Simulation summary

| crystal | symmetry | system | functional | remark | total spin moment m_s of the cell [μB] | largest single-site spin moment (m_max) [μB] |
|---|---|---|---|---|---|---|
| PdMg2O4 | Cmmm | Ir-on-Pd substitution (Ir_Pd), 1/4 substitution | r²SCAN | - | 1 | 0.573 |
| Al4PAsSb2 | R3m | neutral Al monovacancy (V_Al) (next to 1 P and 3 Sb), 32-site supercell | GGA-PBEsol | doubtful | 0.182 | 0.036 |